First-principles data

## monoclinic HfO2 (space group P21/c), Al on Hf's site next to Nb on Hf's site
PBE0 results
transition level above valence band (+1/0): 1.00 eV
transition level above valence band (0/-1): 4.49 eV
transition level above valence band (-1/-2): 5.09 eV

## orthorhombic Mg2GaSbN4 (space group Pmn21), Sb vacancy defect
DD-RSH-CAM results
transition level above valence band (+3/+2): 1.82 eV
transition level below conduction band (+3/+2): 1.41 eV
transition level above valence band (+2/+1): 2.06 eV
transition level below conduction band (+2/+1): 1.16 eV
transition level above valence band (+1/0): 2.48 eV
transition level below conduction band (+1/0): 0.74 eV

## beta-Si3N4 (space group P63/m), B on Si's site next to Ge on Si's site
DFT-HSE06 results
transition level above valence band (0/-1): 0.85 eV
transition level below conduction band (0/-1): 4.92 eV

## tetragonal Ag2CdSnS4 (space group I-42m), In-on-Cd substitution
DFT-HSE06 results
transition level above valence band (+1/0): 1.29 eV
transition level below conduction band (+1/0): 0.02 eV

## rutile TiO2 (space group P42/mnm), vacancy–vacancy defect pair (v_O–v_Ti)
DFT-r2SCAN results
remark: sensitive to the host's soft mode; the host may rearrange around v_O–v_Ti(+2); a lower state of v_O–v_Ti(+2) may be missing; the host may rearrange around v_O–v_Ti(+1)
transition level above valence band (+2/+1): -0.11 eV

## Ag2ZnSnTe4 (space group I-4), Ag vacancy, site 2a at 0 0 0
r2SCAN+rVV10 with HSE06 band edges results
transition level above valence band (0/-1): 0.04 eV
transition level below conduction band (0/-1): 0.84 eV

## wurtzite AlN, B–vacancy defect pair (B_Al–v_N)
DFT-HSE06 results
remark: B_Al–v_N can rearrange into a lower defect
transition level above valence band (+3/+2): 1.36 eV
transition level below conduction band (+3/+2): 4.24 eV
transition level above valence band (+2/+1): 1.42 eV
transition level below conduction band (+2/+1): 4.18 eV
transition level above valence band (+1/0): 4.64 eV
transition level below conduction band (+1/0): 0.96 eV

## monoclinic Ba5SnTe6 (space group C2/m), Sn-on-Te antisite defect, Wyckoff position 4i (0.26, 0, 0.74)
r2SCAN+rVV10 with HSE06 band edges results
remark: further charges may be stable
transition level above valence band (+2/0): 1.12 eV
transition level below conduction band (+2/0): 1.17 eV
transition level above valence band (0/-1): 1.38 eV
transition level below conduction band (0/-1): 0.92 eV
transition level above valence band (-1/-2): 1.65 eV
transition level below conduction band (-1/-2): 0.65 eV

## tetragonal AgZnVO4 (space group I-4), Mo-on-vanadium substitution
DFT-HSE06 results
remark: further charges may be stable
transition level above valence band (+1/0): 3.03 eV
transition level below conduction band (+1/0): 0.74 eV

## tetragonal SrTiO3 (space group P4mm), Ti-on-Sr antisite defect
DFT-HSE06 results
remark: further charges may be stable; By its imaginary polar vibration the perfect crystal would distort at 0 K, and these numbers are for the undistorted form
transition level above valence band (+2/+1): 2.49 eV
transition level below conduction band (+2/+1): 0.87 eV

## alpha-GaN, Zn–F defect pair (Zn_Ga–F_i)
DFT-r2SCAN results
remark: Zn_Ga–F_i can rearrange into a lower defect
transition level above valence band (0/-1): 0.60 eV
transition level above valence band (-1/-2): 0.94 eV

## CdGaSbS (space group R3m), Ga vacancy
r2SCAN+rVV10 with HSE06 band edges results
remark: further charges may be stable
transition level above valence band (0/-1): 0.03 eV
transition level below conduction band (0/-1): 0.88 eV
transition level above valence band (-1/-2): 0.67 eV
transition level below conduction band (-1/-2): 0.23 eV

## triclinic NaP15 (space group P-1), H in an interstitial position
DFT-HSE06 results
transition level above valence band (+1/-1): 1.57 eV
transition level below conduction band (+1/-1): 0.47 eV

## cubic ordered In0.875Ga0.125P (space group F-43m), Mg-on-Ga substitution
r2SCAN+rVV10 with HSE06 band edges results
transition level above valence band (0/-1): 0.05 eV
transition level below conduction band (0/-1): 1.36 eV

## InSb2S4Cl (space group C2/m), Sb vacancy, site 4i at 0.45 0 0.22
r2SCAN+rVV10 with HSE06 band edges results
transition level above valence band (+3/+2): 0.21 eV
transition level below conduction band (+3/+2): 1.99 eV
transition level above valence band (+2/+1): 0.55 eV
transition level below conduction band (+2/+1): 1.65 eV
transition level above valence band (+1/-3): 0.96 eV
transition level below conduction band (+1/-3): 1.24 eV

## cubic BiIrS (space group P213), Cl-on-S substitution
DD-RSH-CAM results
remark: further charges may be stable
transition level above valence band (+1/0): 1.19 eV
transition level below conduction band (+1/0): 0.01 eV

## tetragonal Sr4As2O (space group I4/mmm), interstitial O
r2SCAN+rVV10 with HSE06 band edges results
remark: further charges may be stable
transition level above valence band (0/-2): 0.76 eV
transition level below conduction band (0/-2): 1.07 eV

## Aurivillius-phase SrBi2Ta2O9 (space group Cmc21), Ti-on-Ta substitution
DFT-HSE06 results
transition level above valence band (+3/+2): 0.26 eV
transition level below conduction band (+3/+2): 3.52 eV
transition level above valence band (+2/+1): 0.63 eV
transition level below conduction band (+2/+1): 3.14 eV
transition level above valence band (+1/-1): 0.98 eV
transition level below conduction band (+1/-1): 2.79 eV

## cubic ordered GaAs0.75P0.25 (space group P-43m), P-on-Ga antisite defect
r2SCAN with HSE06 band edges results
transition level above valence band (+2/+1): 0.69 eV
transition level below conduction band (+2/+1): 0.98 eV
transition level above valence band (+1/0): 0.96 eV
transition level below conduction band (+1/0): 0.70 eV
transition level above valence band (0/-1): 1.60 eV
transition level below conduction band (0/-1): 0.07 eV

## 4H-SiC, As–N defect pair (As_Si–N_i)
DFT-HSE06 results
transition level above valence band (+2/+1): 0.26 eV
transition level below conduction band (+2/+1): 2.88 eV
transition level above valence band (+1/0): 1.65 eV
transition level below conduction band (+1/0): 1.49 eV

## monoclinic Bi2Si2O7 (space group C2/m), Sn-on-Bi substitution
r2SCAN with HSE06 band edges results
transition level above valence band (+1/-1): 2.28 eV
transition level below conduction band (+1/-1): 1.21 eV

## C-type Dy2O3, Na-on-Dy substitution, 8a (0, 0, 0)
DFT-HSE06 results
remark: further charges may be stable; 4f levels left out
transition level above valence band (+2/-1): 0.96 eV
transition level below conduction band (+2/-1): 4.52 eV
transition level above valence band (-1/-2): 1.09 eV
transition level below conduction band (-1/-2): 4.40 eV

## Ruddlesden–Popper NaNdTiO4 (space group P4/nmm), Na-on-Nd antisite defect
DFT-HSE06 results
remark: The perfect crystal gains by a distortion that a defect or a carrier set off in another calculation, so it is probably unstable at 0 K, and these numbers are for the undistorted form; 4f levels left out
transition level above valence band (0/-1): 0.79 eV
transition level below conduction band (0/-1): 3.49 eV
transition level above valence band (-1/-2): 1.11 eV
transition level below conduction band (-1/-2): 3.18 eV

## rutile GeO2, N–H defect pair (N_O–H_i)
DFT-r2SCAN results
remark: N_O–H_i(+4) may not be converged
transition level above valence band (+4/+1): -0.90 eV